First-principles data

1. PbZn4S3Se2 (space group I-4m2): DFT-PBEsol (remark: doubtful) harmonic average of the effective mass of holes over crystal directions 0.902 m₀
2. iron nickel palladium antimonide FeNi4PdSb (space group P4/mmm): DFT (r2SCAN) DOS within ~0.4 eV of E_F 0.507 states/eV per atom, largest on-site spin moment 3.351 μ_B
3. RuAg2Cu3 intermetallic (space group P3m1): WC magnetic moment 0.07 Bohr magnetons per atom
4. ScTaCo intermetallic (space group P4/nbm): MACE-MPA-0 (machine-learned potential) elastic constant C44 30.79 GPa, Voigt-Reuss-Hill Poisson ratio ν_VRH 0.368, longitudinal wave velocity of the polycrystalline aggregate 4.334 km/s, v_t (polycrystal) 1.980 km/s, Debye temperature derived from elastic moduli 260.0 K
5. potassium scandium bismuth oxide KScBi2O6 (space group R3), R3 site ordering, fraction of unlike pairs = 50%: DFT (r2SCAN) ΔE_f -1.91 eV per atom
6. ordered ZnS0.8Te0.2 (space group I-4): hybrid DFT (HSE06) calculated lowest direct bandgap 2.871 eV, harmonic average of the effective mass of holes over crystal directions 0.421 m₀
7. tantalum nitride Ta4N5 (space group I4/m), -3% equibiaxial strain in (100): DFT-PBEsol average volume per atom 10.6 Å3/atom
8. vanadium sulfide VS3 (space group P-1): r²SCAN+rVV10 magnetic moment 0.00 Bohr magnetons per atom
9. ordered ZrS1.5Se0.5 (space group Cm): optB86b-vdW DOS within ~0.2 eV of E_F 0.303 states/eV per atom
10. C8H6F3NO (space group P-1), pressure: 4.5 GPa: rVV10 lowest ω_opt(Γ) (< 0 if imaginary) 66.50 cm⁻¹
11. Sr3Zn6Sn3PbGe2 (space group Fmm2): vdW-DF3-opt1 (remark: doubtful: it includes the strain energy of another functional's geometry) ΔE_f -0.33 eV per atom
12. ZrV4Se10 (space group P-3m1): hybrid DFT (HSE06) magnetic moment 0.27 Bohr magnetons per atom
13. cadmium aluminum phosphide Cd3Al2P4 (space group C2/c): DFT-PBEsol (remark: without LO-TO splitting) highest Γ-point phonon frequency 437 cm⁻¹
14. Pb4GeSe3Te2 (space group R-3m): GFN1-xTB (tight binding) average volume per atom 26.0 Å3/atom
15. ordered Sn0.5Si2.5N4 (space group F-43m): GFN1-xTB (tight binding) average volume per atom 9.4 Å3/atom
16. SrMg2Pt (space group Cmcm): BEEF-vdW average volume per atom 25.4 Å3/atom